DFT results

SevenNet-l3i5 (machine-learned potential) gives the (001) face of Ga3Os [P4_2/mnm] (6.7 Å film) a surface energy per unit area of 0.99 J m⁻². r2SCAN gives the (100) face of MoTaN [P4/nmm] (4.6 Å film) (remark: doubtful: it includes the strain energy of another functional's geometry) a surface energy per unit area of 3.33 J m⁻². optB88-vdW gives the (110) face of Al2NiRh [P4/mmm] (8.3 Å film) (remark: doubtful: it includes the strain energy of another functional's geometry) a surface energy per unit area of 1.73 J m⁻². PBEsol predicts that the (11-20) face of Cu2SeBr [R3m] (3.9 Å film) has a surface energy per unit area of 0.33 J m⁻².